Computed values

With DFT (PBEsol), we obtain for NbTaBa3O8 in R3m (remark: doubtful: the cell and its end members may not have kept one structure) a formation energy referenced to the R-3m phases of Ba3Nb2O8 and Ba3Ta2O8 of 0.027 meV/atom.